tetragonal Cu2 Ni5 V1 [I4/mmm, tetragonal], (001)-plane biaxial strain: -1.2%; r²SCAN; DOS near E_F (about ±0.2 eV) 0.698 states/eV per atom; E_strained − E_unstrained 2.185 meV per atom; average in-plane normal stress (+ tensile, − compressive) -2.646 GPa
trigonal In1 Sb4 Se7 [P-3m1, trigonal]; HSE; calculated E_gap 0.0 eV
cubic K2 O6 Po1 Ti1 [Fm-3m, cubic]; PET-MAD-S 1.6 (machine-learned potential); mean atomic volume 13 Å^3/atom
monoclinic Ge5 Si1 Ta1 Ti2 [C2, monoclinic]; r2SCAN+SOC; DOS near E_F (about ±0.2 eV) 0.304 states/eV per atom
rhombohedral Pt3 Zn4 [R-3m, rhombohedral]; LDA (remark: doubtful: it includes the strain energy of another functional's geometry); ΔH_f -0.4 eV atom⁻¹
Si3H10Cl2N2O4 [P-1]; r2SCAN+D3(BJ); conduction-band effective mass 1.51 mₑ
orthorhombic S1 Sc3 [Cmcm, orthorhombic]; r²SCAN; a-axis length 3.526 angstrom; b-axis lattice constant 10.96 angstrom; c-axis length 8.316 angstrom; density ρ 3.451 g/cm3; mean nearest-neighbour (NN) spacing 2.677 angstrom; shortest Sc–neighbor distance in the first coordination shell 2.676 angstrom
BiS [P-3m1]; MS2 (remark: doubtful: it includes the strain energy of another functional's geometry); ΔH_f -0.3 eV atom⁻¹